Calculated properties

hexagonal Ga2FeSc6 (P-62m)
functional: r2SCAN meta-GGA
DOS(E_F): 0.58 per eV per atom

monoclinic SnPt6Sr2Si (C2/m)
functional: r2SCAN meta-GGA
DOS(E_F): 0.28 per eV per atom

Li4Pt2AlGe (P-4m2)
functional: r2SCAN meta-GGA
DOS(E_F): 0.31 per eV per atom

tetragonal Sn2AlMgBa (I-4m2)
functional: r2SCAN meta-GGA
DOS(E_F): 0.41 per eV per atom

tetragonal FeMnCoS4 (P4_122)
functional: r2SCAN meta-GGA
DOS(E_F): 0.55 per eV per atom

cubic Pd2TiSc (Fm-3m)
functional: r2SCAN meta-GGA
DOS(E_F): 0.95 per eV per atom

monoclinic Ni4TiZr2As4 (Pm)
functional: r2SCAN meta-GGA
DOS(E_F): 0.22 per eV per atom

C49 hafnium digermanide
functional: r2SCAN meta-GGA
DOS(E_F): 0.26 per eV per atom

orthorhombic Al3CuIr2Zr2Hf (Amm2)
functional: r2SCAN meta-GGA
DOS(E_F): 0.27 per eV per atom

orthorhombic Au2PtBa3 (Cmmm)
functional: r2SCAN meta-GGA
DOS(E_F): 0.55 per eV per atom

hexagonal Bi3CuLa5 (P6_3/mcm)
functional: r²SCAN+rVV10
DOS(E_F): 0.79 per eV per atom

La2Co5Ni5 (Pmmm)
functional: r2SCAN meta-GGA
DOS(E_F): 0.74 per eV per atom